DFT results

r2SCAN predicts that the neodymium palladium germanide NdPdGe2 (Cmcm, No. 63) has a density of states at the Fermi level of 0.33 per eV per atom.

r2SCAN gives the 119Sn Mössbauer spectrum of Mg3Ga2Sn (P4/mmm) a Sn isomer shift δ (vs. CaSnO3 or SnO2) of 2.43 mm/s, a QS(Sn) of 0.68 mm/s, a Vzz at the Sn nucleus of -8.21 ×10²¹ V/m² and an EFG asymmetry parameter η at the Sn site of 0.00.

r2SCAN+U predicts that K3V2Br2F5 (I4/mmm, No. 139) has a density of states effective mass for electrons of 1.6 m₀, a conduction-band effective DOS at 300 K of 5e+19 per cm³, a gap to the next-higher conduction band in the same spin channel of 0.13 eV, a hole effective mass of 36 m₀, a density of states effective mass of holes of 37 m₀ and an effective valence band density of states (300 K) of 5.7e+21 per cm³.

HSE06 predicts that the calcium scandium hafnium oxide CaSc2HfO6 (R3, No. 146) has a calculated Eg^dir of 6.41 eV, a bandgap calculated with spin–orbit coupling (SOC) of 6.31 eV and a calculated smallest same-k valence-to-conduction gap with SOC of 6.39 eV.